Calculated properties

Compound, Case, Theory, Remark, "Change in transition-state energy from the clean surface, with both energies relative to the gas [eV]"
decomposition of surface-bound CH₃CH₂I to surface-bound CH₃CHI and H on Rh(111) with 6.0 coadsorbed Cl atoms per nm², in-plane cell area 1.01 nm², rev-vdW-DF2, this method missed its lab check on clean surfaces' barriers; the clean surface's value is doubtful, 0.94